DFT results

r²SCAN run on CsCl-type SmZn finished: total magnetization excluding 4f moments = 0.21 μB per formula unit, magnetic polarization J with 4f moments omitted = 0.050 T, P(EF) in % without 4f magnetic moments = 10
r²SCAN+U run on low-temperature tetragonal (LTT) Nd2NiO4 finished: total magnetization excluding 4f moments = 0.00 μB per formula unit
r²SCAN+U run on Ca2DyUO6 (R3) finished: total magnetization excluding 4f moments = 1 μB per formula unit, magnetic polarization J with 4f moments omitted = 0.079 T
r²SCAN run on Ba2NdCu3O6 (P4/mmm) finished: total magnetization excluding 4f moments = 0.00 μB per formula unit
r²SCAN run on Dy3Ni13B2 (P6/mmm) finished: total magnetization excluding 4f moments = 0.00 μB per formula unit
r²SCAN+U run on MoO6Sr2Tm (C2/m, monoclinic) finished: total magnetization excluding 4f moments = 0.00 μB per formula unit
r²SCAN run on ErCr6Ge6 (Amm2) finished: total magnetization excluding 4f moments = 0.00 μB per formula unit
r²SCAN run on Pr5Sn3 (I4/mcm, tetragonal) finished: total magnetization excluding 4f moments = 3.31 μB per formula unit, magnetic polarization J with 4f moments omitted = 0.15 T, P(EF) in % without 4f magnetic moments = 44
r²SCAN+U run on AlNd2O6V (P21/c, monoclinic) finished: total magnetization excluding 4f moments = 0.00 μB per formula unit
r²SCAN run on CuO14S2Tb2Te2 (P-1, triclinic) finished: total magnetization excluding 4f moments = 0.00 μB per formula unit
r²SCAN run on Al8Cr4Ho (I4/mmm, tetragonal) finished: total magnetization excluding 4f moments = 0.00 μB per formula unit
r²SCAN run on HoMn2 (P63/mmc, hexagonal) finished: total magnetization excluding 4f moments = 0.00 μB per formula unit
r²SCAN run on Ge2Mn2Sm (I4/mmm, tetragonal) finished: total magnetization excluding 4f moments = 0.00 μB per formula unit
r²SCAN run on PrCdTl (P63/mmc) finished: total magnetization excluding 4f moments = 0.28 μB per formula unit, magnetic polarization J with 4f moments omitted = 0.040 T, P(EF) in % without 4f magnetic moments = -29
r²SCAN run on MnNdOP (P4/nmm, tetragonal) finished: total magnetization excluding 4f moments = 0.00 μB per formula unit
r²SCAN run on Nd6O12Tc (R-3, rhombohedral) finished: total magnetization excluding 4f moments = 1 μB per formula unit, magnetic polarization J with 4f moments omitted = 0.040 T
r²SCAN run on IrLiO6Sm2 (P21/c, monoclinic) finished: total magnetization excluding 4f moments = 0.00 μB per formula unit
r²SCAN+rVV10 run on Sb3Tb5 (P63/mcm, hexagonal) finished: total magnetization excluding 4f moments = 0.00 μB per formula unit
r²SCAN run on Fe12P7Tm2 (P-6, hexagonal) finished: total magnetization excluding 4f moments = 0.00 μB per formula unit
r²SCAN+U run on Ba2MoO6Pm (C2/m, monoclinic) finished: total magnetization excluding 4f moments = 0.00 μB per formula unit
r²SCAN run on Al3Dy2Fe14 (R-3m, rhombohedral) finished: total magnetization excluding 4f moments = 34.02 μB per formula unit, magnetic polarization J with 4f moments omitted = 1.48 T, P(EF) in % without 4f magnetic moments = -58
r²SCAN+U run on perovskite HoMnO3 finished: total magnetization excluding 4f moments = 4 μB per formula unit, magnetic polarization J with 4f moments omitted = 0.83 T
r²SCAN run on Er9Fe10Ge10 (Immm) finished: total magnetization excluding 4f moments = 0.00 μB per formula unit
r²SCAN run on CoGe2Nd2 (C2/m, monoclinic) finished: total magnetization excluding 4f moments = 0.00 μB per formula unit